DFT results

formula; space group; system; functional; remark; ⁹¹Zr quadrupole coupling constant CQ [MHz]
monoclinic zirconium(IV) oxide; P21/c; gallium atom occupying a zirconium lattice site, charge +1, spin 1, about C1 symmetry, nucleus: Zr with 7 O at 2.06 to 2.27 Å, 3.72 Å from the atom with the most spin; r2SCAN on HSE06 geometries; "a lower, rearranged state exists; the sign means little, as η is near 1"; 37.5